Simulation summary

## vanadium(III) nitride in P-6m2, interstitial F (F_i) diffusion, F displacing N from its site, fast direction (near-isotropic), F2 at 1 bar, dilute, no compound formed
PBEsol + harmonic transition-state theory on rescaled r2SCAN geometries and vibrations results
remark: not checked against measurements; a lower path may have been missed
common logarithm of the permeability coefficient in atoms per metre per second at 100 °C: -65.9
common logarithm of the permeability coefficient in atoms per metre per second at 400 °C: -28.3
common logarithm of the permeability coefficient in atoms per metre per second at 800 °C: -10.9

## molybdenum monophosphide in P-6m2, interstitial F (F_i) diffusion, fastest direction: [001], at 1 bar HF and 1 bar H2, dilute limit, compound formation neglected
RPBE + harmonic transition-state theory on rescaled r2SCAN geometries and vibrations results
remark: not checked against measurements
common logarithm of the permeability coefficient in atoms per metre per second at 100 °C: -65.7
common logarithm of the permeability coefficient in atoms per metre per second at 400 °C: -28.3
common logarithm of the permeability coefficient in atoms per metre per second at 800 °C: -10.9

## W in Pm-3n, Cl migration by the interstitial mechanism, under 1 bar of Cl2, as if the solution stayed dilute and no compound formed
r2SCAN + harmonic transition-state theory results
remark: not checked against measurements
common logarithm of the permeability coefficient in atoms per metre per second at 100 °C: -82.4
common logarithm of the permeability coefficient in atoms per metre per second at 400 °C: -37.8
common logarithm of the permeability coefficient in atoms per metre per second at 800 °C: -17.1

## Ta4N3 in I4/mmm, interstitial F (F_i) diffusion, F displacing N from its site, fast direction (near-isotropic), F2 at 1 bar, dilute, no compound formed
PBEsol + harmonic transition-state theory on rescaled r2SCAN geometries and vibrations results
remark: not checked against measurements
common logarithm of the permeability coefficient in atoms per metre per second at 100 °C: -21.0
common logarithm of the permeability coefficient in atoms per metre per second at 400 °C: -3.5
common logarithm of the permeability coefficient in atoms per metre per second at 800 °C: 4.6

## ruthenium oxide in P4_2/mnm, interstitial P (P_i) diffusion, parallel to the (001) plane, where diffusion is fastest, p(P2) = 1 bar, dilute limit, compound formation neglected
RPBE + harmonic transition-state theory on rescaled r2SCAN geometries and vibrations results
remark: not checked against measurements; run without spin, though r2SCAN would give the crystal moments; one saddle of the network is mostly a move of host atoms, with an assumed prefactor; a lower path may have been missed
common logarithm of the permeability coefficient in atoms per metre per second at 400 °C: 6.9
common logarithm of the permeability coefficient in atoms per metre per second at 800 °C: 10.6

## Ag in Fm-3m, Cl migration by the interstitial mechanism, under 1 bar each of HCl and H2, as if the solution stayed dilute and no compound formed
PBEsol + harmonic transition-state theory on rescaled r2SCAN geometries and vibrations results
remark: not checked against measurements
common logarithm of the permeability coefficient in atoms per metre per second at 100 °C: -31.1
common logarithm of the permeability coefficient in atoms per metre per second at 400 °C: -9.4
common logarithm of the permeability coefficient in atoms per metre per second at 800 °C: 0.7

## Ti2AlN in P6_3/mmc, interstitial C (C_i) diffusion, C on the N site with that N atom displaced, fastest direction, in the (001) plane, 1 bar each of CH4 and H2, dilute limit, no compound formation
r2SCAN + harmonic transition-state theory results
remark: not checked against measurements; the lowest interstitial has a host atom off its site, which may take a high barrier to reach; in the undisturbed crystal it would dissolve less, bind to vacancies more strongly and perhaps move faster; reaching this path from the most stable site may cost more
common logarithm of the permeability coefficient in atoms per metre per second at 100 °C: -15.1
common logarithm of the permeability coefficient in atoms per metre per second at 400 °C: 3.9

## zirconium boride in P6/mmm, interstitial Cl (Cl_i) diffusion, fastest direction: [001], at 1 bar HCl and 1 bar H2, dilute limit, compound formation neglected
r2SCAN + harmonic transition-state theory results
remark: not checked against measurements
common logarithm of the permeability coefficient in atoms per metre per second at 100 °C: -160.5
common logarithm of the permeability coefficient in atoms per metre per second at 400 °C: -81.3
common logarithm of the permeability coefficient in atoms per metre per second at 800 °C: -44.6

## trinickel aluminide in Pm-3m, interstitial Cl (Cl_i) diffusion, at 1 bar Cl2, assuming a dilute solution and no compound formation
r2SCAN+rVV10 + harmonic transition-state theory on rescaled r2SCAN geometries and vibrations results
remark: not checked against measurements; run without spin, though r2SCAN would give the crystal moments; the small cell strains the interstitial, raising its energy; the small cell strains the saddle, raising its energy
common logarithm of the permeability coefficient in atoms per metre per second at 100 °C: -52.6
common logarithm of the permeability coefficient in atoms per metre per second at 400 °C: -21.1
common logarithm of the permeability coefficient in atoms per metre per second at 800 °C: -6.5

## pentatitanium trisilicide in P6_3/mcm, interstitial N (N_i) diffusion, fastest direction: [001], at 1 bar NH3 and 1 bar H2, dilute limit, compound formation neglected
PBEsol + harmonic transition-state theory on rescaled r2SCAN geometries and vibrations results
remark: not checked against measurements; beyond the dilute limit, so only a formal value
common logarithm of the permeability coefficient in atoms per metre per second at 100 °C: 21.8
common logarithm of the permeability coefficient in atoms per metre per second at 400 °C: 22.3
common logarithm of the permeability coefficient in atoms per metre per second at 800 °C: 22.8

## nickel monosilicide in Pnma, interstitial C (C_i) diffusion, fastest direction: [100], at 1 bar CH4 and 1 bar H2, dilute limit, compound formation neglected
PBEsol + harmonic transition-state theory on rescaled r2SCAN geometries and vibrations results
remark: not checked against measurements; one hop wasn't confirmed by a DFT saddle, so a barrier may be higher; reaching this path from the most stable site may cost more
common logarithm of the permeability coefficient in atoms per metre per second at 100 °C: -39.5
common logarithm of the permeability coefficient in atoms per metre per second at 400 °C: -9.5
common logarithm of the permeability coefficient in atoms per metre per second at 800 °C: 4.6

## IrAl in Pm-3m, interstitial I (I_i) diffusion, at 1 bar I2, assuming a dilute solution and no compound formation
r2SCAN+rVV10 + harmonic transition-state theory on rescaled r2SCAN geometries and vibrations results
remark: not checked against measurements; the real crystal is probably full of vacancies, unlike this ideal one; the small cell strains the interstitial, raising its energy; the small cell strains the saddle, raising its energy
common logarithm of the permeability coefficient in atoms per metre per second at 100 °C: -192.6
common logarithm of the permeability coefficient in atoms per metre per second at 400 °C: -99.0
common logarithm of the permeability coefficient in atoms per metre per second at 800 °C: -55.5

## rhenium in P6_3/mmc, interstitial O (O_i) diffusion, fastest diffusion direction [001], 1 bar O2, dilute limit assumed, compound formation neglected
r2SCAN + harmonic transition-state theory results
remark: this method missed its lab check on diffusivities; reaching this path from the most stable site may cost more
common logarithm of the permeability coefficient in atoms per metre per second at 100 °C: 0.1
common logarithm of the permeability coefficient in atoms per metre per second at 400 °C: 7.9
common logarithm of the permeability coefficient in atoms per metre per second at 800 °C: 11.6

## Ta4N5 in I4/m, interstitial F (F_i) diffusion, via kick-out of N by F, along the fastest direction [001], p(F2) = 1 bar, assuming a dilute solution and no compound formation
RPBE + harmonic transition-state theory on rescaled r2SCAN geometries and vibrations results
remark: not checked against measurements; one hop wasn't confirmed by a DFT saddle, so a barrier may be higher
common logarithm of the permeability coefficient in atoms per metre per second at 100 °C: -27.1
common logarithm of the permeability coefficient in atoms per metre per second at 400 °C: -6.9
common logarithm of the permeability coefficient in atoms per metre per second at 800 °C: 2.6

## vanadium aluminium carbide in P6_3/mmc, interstitial N (N_i) diffusion, parallel to the (001) plane, where diffusion is fastest, p(N2) = 1 bar, dilute limit, compound formation neglected
r2SCAN + harmonic transition-state theory results
remark: not checked against measurements; one saddle of the network is mostly a move of host atoms, with an assumed prefactor; beyond the dilute limit, so only a formal value
common logarithm of the permeability coefficient in atoms per metre per second at 100 °C: 0.9
common logarithm of the permeability coefficient in atoms per metre per second at 400 °C: 8.4
common logarithm of the permeability coefficient in atoms per metre per second at 800 °C: 12.0

## MoSi2 in I4/mmm, O migration by the interstitial mechanism, in the fastest direction, within the (001) plane, under 1 bar each of H2O and H2, as if the solution stayed dilute and no compound formed
r2SCAN + harmonic transition-state theory results
remark: not checked against measurements
common logarithm of the permeability coefficient in atoms per metre per second at 100 °C: -38.3
common logarithm of the permeability coefficient in atoms per metre per second at 400 °C: -11.9
common logarithm of the permeability coefficient in atoms per metre per second at 800 °C: 0.5

## titanium disilicide in Cmcm, interstitial I (I_i) diffusion, I on the Si site with that atom kicked out in the ground state, along the fastest diffusion direction, [001], HI and H2 at 1 bar each, assuming a dilute solution and no compound formation
PBEsol + harmonic transition-state theory on rescaled r2SCAN geometries and vibrations results
remark: not checked against measurements; the lowest interstitial has a host atom off its site, which may take a high barrier to reach; the small cell strains the interstitial, raising its energy; the small cell strains the saddle, raising its energy; a lower path may have been missed; reaching this path from the most stable site may cost more
common logarithm of the permeability coefficient in atoms per metre per second at 100 °C: -129.1
common logarithm of the permeability coefficient in atoms per metre per second at 400 °C: -64.3
common logarithm of the permeability coefficient in atoms per metre per second at 800 °C: -34.1

## dititanium nitride in P4_2/mnm, interstitial He (He_i) diffusion, along the fastest direction [001], He pressure of 1 bar, assuming a dilute solution and no compound formation
r2SCAN + harmonic transition-state theory results
remark: not checked against measurements; in at least one functional the barrier is too small to resolve; rough, as the barrier is comparable to kT
common logarithm of the permeability coefficient in atoms per metre per second at 100 °C: -27.1
common logarithm of the permeability coefficient in atoms per metre per second at 400 °C: -7.8
common logarithm of the permeability coefficient in atoms per metre per second at 800 °C: 1.1

## tungsten mononitride in Pm-3m, interstitial C (C_i) diffusion, migrating carbon ejects and replaces a lattice nitrogen atom, exposed to CH4 and H2 at 1 bar each, for a hypothetical dilute solution that forms no compound
RPBE + harmonic transition-state theory on rescaled r2SCAN geometries and vibrations results
remark: not checked against measurements; a lower path may have been missed; reaching this path from the most stable site may cost more
common logarithm of the permeability coefficient in atoms per metre per second at 100 °C: -60.7
common logarithm of the permeability coefficient in atoms per metre per second at 400 °C: -21.1

## molybdenum monocarbide in P-6m2, interstitial F (F_i) diffusion, via kick-out of C by F, along the fastest direction [001], p(HF) = p(H2) = 1 bar, assuming a dilute solution and no compound formation
r2SCAN+rVV10 + harmonic transition-state theory on rescaled r2SCAN geometries and vibrations results
remark: not checked against measurements
common logarithm of the permeability coefficient in atoms per metre per second at 100 °C: -82.2
common logarithm of the permeability coefficient in atoms per metre per second at 400 °C: -37.5
common logarithm of the permeability coefficient in atoms per metre per second at 800 °C: -16.8

## NbC in Fm-3m, O migration by the interstitial mechanism, at rest O takes a site of C and pushes that atom out, under 1 bar of O2, as if the solution stayed dilute and no compound formed
r2SCAN+rVV10 + harmonic transition-state theory on rescaled r2SCAN geometries and vibrations results
remark: not checked against measurements; the defect's cell may have distorted, which slightly raises its energy; reaching this path from the most stable site may cost more
common logarithm of the permeability coefficient in atoms per metre per second at 100 °C: -17.9
common logarithm of the permeability coefficient in atoms per metre per second at 400 °C: -2.0
common logarithm of the permeability coefficient in atoms per metre per second at 800 °C: 5.5

## columbium in Im-3m, interstitial F (F_i) diffusion, HF/H2 atmosphere at 1 bar per gas, treated as a dilute solid solution with no compound precipitation
r2SCAN+rVV10 + harmonic transition-state theory on rescaled r2SCAN geometries and vibrations results
remark: not checked against measurements
common logarithm of the permeability coefficient in atoms per metre per second at 100 °C: 4.6
common logarithm of the permeability coefficient in atoms per metre per second at 400 °C: 10.4
common logarithm of the permeability coefficient in atoms per metre per second at 800 °C: 13.2

## HfB2 in P6/mmm, C migration by the interstitial mechanism, in the fastest direction, within the (001) plane, under 1 bar each of CH4 and H2, as if the solution stayed dilute and no compound formed
RPBE + harmonic transition-state theory on rescaled r2SCAN geometries and vibrations results
remark: not checked against measurements
common logarithm of the permeability coefficient in atoms per metre per second at 100 °C: -72.0
common logarithm of the permeability coefficient in atoms per metre per second at 400 °C: -27.6
common logarithm of the permeability coefficient in atoms per metre per second at 800 °C: -6.7

## PtAl2 in Fm-3m, Br migration by the interstitial mechanism, at rest Br takes a site of Pt and pushes that atom out, under 1 bar of Br2, as if the solution stayed dilute and no compound formed
RPBE + harmonic transition-state theory on rescaled r2SCAN geometries and vibrations results
remark: not checked against measurements; the lowest interstitial has a host atom off its site, which may take a high barrier to reach; in the undisturbed crystal it would dissolve less, bind to vacancies much more strongly and perhaps move faster; one saddle of the network is mostly a move of host atoms, with an assumed prefactor; reaching this path from the most stable site may cost more
common logarithm of the permeability coefficient in atoms per metre per second at 100 °C: -32.4
common logarithm of the permeability coefficient in atoms per metre per second at 400 °C: -9.7
common logarithm of the permeability coefficient in atoms per metre per second at 800 °C: 0.9